First-principles data

Compound & Space group & System & Method & Remark & Result & measured \\
\hline
NaLi3Se2 & P-4m2 & on the lattice of NaLi3Te2 & DFT-HSE06 & - & theoretical band gap E_g 3.10 eV & - \\
hexagonal WPt5 & #189 & +3% strain along the [1-100] axis, no transverse cell relaxation & r2SCAN+SOC & - & near-Fermi-level density of states (DOS, window half-width ≈ 0.2 eV) 1.008 states/eV per atom; strain energy E_s 16.19 meV per atom; σ (uniaxial, tension positive) 10.64 GPa & - \\
monoclinic AgAuS2 & #12 & under uniaxial strain of -1% in the [100] direction & HSE06+D3(BJ) & - & lowest zone-center optical phonon frequency (negative if imaginary) 37.10 cm^-1 & - \\
3C-Ag & - & (111) biaxial strain, ε = -1.5% & DFT-r2SCAN & - & ρ(300 K) 1.6 μΩ cm & unstrained Ag (Fm-3m): resistivity 1.6 μΩ cm (300 K) \\
hexagonal Hf2NS & #194 & - & HISS & - & near-Fermi-level density of states (DOS, window half-width ≈ 0.2 eV) 0.341 states/eV per atom & - \\
cubic TaRhCo4 & #216 & - & DFT-r2SCAN & doubtful & ΔE_f -0.19 eV per atom & - \\
tetragonal Pd4AgGaP & #123 & fixed Pd4CuGaP cell & DFT-r2SCAN & - & near-Fermi-level density of states (DOS, window half-width ≈ 0.2 eV) 0.446 states/eV per atom & - \\
orthorhombic ordered HgSe0.2Te0.8 & #44 & - & Stillinger-Weber (force field) & - & lowest zone-center optical phonon frequency (negative if imaginary) 32.28 cm^-1 & - \\
orthorhombic Fe2BiSbO8 & #71 & +2.4% strain along the [100] axis, no transverse cell relaxation & DFT-HSE06 & doubtful: two programs disagree under PBEsol & average nearest-neighbor distance 2.015 Å; minimum first-shell coordination distance d_min of Fe 2.032 Å; maximum first-shell bond length around iron 2.053 Å & - \\
hexagonal Ni3In2Bi & #187 & - & DFT-r2SCAN & doubtful & near-Fermi-level density of states (DOS, window half-width ≈ 0.2 eV) 0.417 states/eV per atom & - \\
CoNbVO6 & P1 & - & DFT-r2SCAN & - & largest on-site spin moment 2.677 μ_B & - \\
orthorhombic Ti2O & #63 & - & DFT-r2SCAN & - & e-ph coupling constant 0.258; conduction-electron mean free path at room temperature 6.795 nm & - \\
CaCu2Si2N & Fmmm & - & HSE12 & - & near-Fermi-level density of states (DOS, window half-width ≈ 0.4 eV) 0.214 states/eV per atom & - \\
monoclinic Nb2SO3 & #6 & - & HSE06+D3(BJ) & - & volume per atom 14.1 Å³/atom & - \\
9R-BaRuO3 & - & under uniaxial strain of +0.8% in the [0001] direction & DFT-r2SCAN & - & lowest zone-center optical phonon frequency (negative if imaginary) 65.34 cm^-1 & - \\
rhombohedral In4Al3Sb4As3 & #160 & - & MACE-MPA-0 (machine-learned potential) & - & volume per atom 30.4 Å³/atom & - \\